Task: estimate the DFT-r2SCAN result for the (11-20) face of Co$_{2}$PtNiCu$_{4}$ [No. 156] (6.4 Å film).
Answer: surface energy 1.94 J/m²

Q: What does DFT (LDA) give for the (010) face of Ca$_{2}$HfPbO$_{6}$ [No. 14] (11.6 Å film) (remark: doubtful: it includes the strain energy of another functional's geometry)?
A: The surface energy is 1.47 J/m².